DFT results

* Ba2Ag3AlGe4 (P-4m2): DFT (r2SCAN) ħω_p (intraband, unscreened) 4.10 eV, minimum principal-axis bare plasma energy ħω_p,min 2.22 eV, lowest plasmon excitation energy 12.08 eV, total solar absorptance of an opaque surface 45 %, visible transmittance T_vis at a film thickness of 10 nm 32 %, hyperbolic bandwidth 0.00 eV
* CaRh2Ga2B (P4/mmm): DFT (r2SCAN) ħω_p (intraband, unscreened) 3.36 eV, minimum principal-axis bare plasma energy ħω_p,min 2.91 eV, lowest plasmon excitation energy 14.81 eV, total solar absorptance of an opaque surface 49 %, visible transmittance T_vis at a film thickness of 10 nm 38 %, hyperbolic bandwidth 0.00 eV
* Nb12MoAl3 (Pmmm): DFT (r2SCAN) ħω_p (intraband, unscreened) 2.96 eV, minimum principal-axis bare plasma energy ħω_p,min 2.77 eV, lowest plasmon excitation energy 20.03 eV, plasmonic quality factor −ε_1/ε_2 at 633 nm 0.26, total solar absorptance of an opaque surface 33 %, visible transmittance T_vis at a film thickness of 10 nm 16 %
* TiNbGa (P63/mmc): DFT (r2SCAN) ħω_p (intraband, unscreened) 3.40 eV, minimum principal-axis bare plasma energy ħω_p,min 2.91 eV, lowest plasmon excitation energy 18.39 eV, total solar absorptance of an opaque surface 42 %, visible transmittance T_vis at a film thickness of 10 nm 17 %, hyperbolic bandwidth 0.00 eV
* Pd2CuZn6 (P6/mmm): DFT (r2SCAN) ħω_p (intraband, unscreened) 7.19 eV, minimum principal-axis bare plasma energy ħω_p,min 5.94 eV, lowest plasmon excitation energy 13.56 eV, plasmonic quality factor −ε_1/ε_2 at 633 nm 0.99, total solar absorptance of an opaque surface 30 %, visible transmittance T_vis at a film thickness of 10 nm 38 %
* NiAuIn₂ (#44): DFT (r2SCAN) ħω_p (intraband, unscreened) 6.50 eV, minimum principal-axis bare plasma energy ħω_p,min 5.79 eV, lowest plasmon excitation energy 12.11 eV, plasmonic quality factor −ε_1/ε_2 at 633 nm 0.26, total solar absorptance of an opaque surface 34 %, visible transmittance T_vis at a film thickness of 10 nm 24 %
* La₄MgZn₂Al (#166): DFT (r2SCAN) ħω_p (intraband, unscreened) 3.17 eV, minimum principal-axis bare plasma energy ħω_p,min 3.03 eV, lowest plasmon excitation energy 11.50 eV, plasmonic quality factor −ε_1/ε_2 at 633 nm 0.16, total solar absorptance of an opaque surface 39 %, visible transmittance T_vis at a film thickness of 10 nm 20 %
* Y₂NiCu₃Ga₄ (#115): DFT (r2SCAN) ħω_p (intraband, unscreened) 5.27 eV, minimum principal-axis bare plasma energy ħω_p,min 4.24 eV, lowest plasmon excitation energy 13.98 eV, plasmonic quality factor −ε_1/ε_2 at 633 nm 0.82, total solar absorptance of an opaque surface 34 %, visible transmittance T_vis at a film thickness of 10 nm 38 %
* HfRu₅Ga₄ (#123): DFT (r2SCAN) ħω_p (intraband, unscreened) 5.57 eV, minimum principal-axis bare plasma energy ħω_p,min 4.06 eV, lowest plasmon excitation energy 21.01 eV, total solar absorptance of an opaque surface 44 %, visible transmittance T_vis at a film thickness of 10 nm 32 %, hyperbolic bandwidth 0.00 eV
* Ca7SnGe2N2 (Cmmm): DFT (r2SCAN) ħω_p (intraband, unscreened) 1.98 eV, minimum principal-axis bare plasma energy ħω_p,min 0.53 eV, lowest plasmon excitation energy 7.71 eV, total solar absorptance of an opaque surface 64 %, visible transmittance T_vis at a film thickness of 10 nm 41 %, hyperbolic bandwidth 0.30 eV
* Sc₃AuAl₂ (#123): DFT (r2SCAN) ħω_p (intraband, unscreened) 3.38 eV, minimum principal-axis bare plasma energy ħω_p,min 2.55 eV, lowest plasmon excitation energy 13.32 eV, plasmonic quality factor −ε_1/ε_2 at 633 nm 0.11, total solar absorptance of an opaque surface 43 %, visible transmittance T_vis at a film thickness of 10 nm 25 %
* PdCu (R-3m): DFT (r2SCAN) ħω_p (intraband, unscreened) 6.68 eV, minimum principal-axis bare plasma energy ħω_p,min 6.08 eV, plasmonic quality factor −ε_1/ε_2 at 633 nm 0.62, total solar absorptance of an opaque surface 31 %, visible transmittance T_vis at a film thickness of 10 nm 26 %, hyperbolic bandwidth 0.00 eV
* Ba₂GaBi₃ (#25): r²SCAN+rVV10 ħω_p (intraband, unscreened) 2.93 eV, minimum principal-axis bare plasma energy ħω_p,min 2.80 eV, lowest plasmon excitation energy 10.66 eV, total solar absorptance of an opaque surface 54 %, visible transmittance T_vis at a film thickness of 10 nm 31 %, hyperbolic bandwidth 0.07 eV
* Sr2Pd4AgIn3 (P-4m2): DFT (r2SCAN) ħω_p (intraband, unscreened) 4.77 eV, minimum principal-axis bare plasma energy ħω_p,min 3.77 eV, lowest plasmon excitation energy 10.10 eV, plasmonic quality factor −ε_1/ε_2 at 633 nm 1.3, total solar absorptance of an opaque surface 30 %, visible transmittance T_vis at a film thickness of 10 nm 47 %
* ZrTiNi2 (Amm2): DFT (r2SCAN) ħω_p (intraband, unscreened) 3.31 eV, minimum principal-axis bare plasma energy ħω_p,min 2.97 eV, lowest plasmon excitation energy 15.17 eV, total solar absorptance of an opaque surface 42 %, visible transmittance T_vis at a film thickness of 10 nm 21 %, hyperbolic bandwidth 0.00 eV
* Ca₂AuGa (#38): DFT (r2SCAN) ħω_p (intraband, unscreened) 4.58 eV, minimum principal-axis bare plasma energy ħω_p,min 3.28 eV, lowest plasmon excitation energy 11.49 eV, plasmonic quality factor −ε_1/ε_2 at 633 nm 0.66, total solar absorptance of an opaque surface 36 %, visible transmittance T_vis at a film thickness of 10 nm 45 %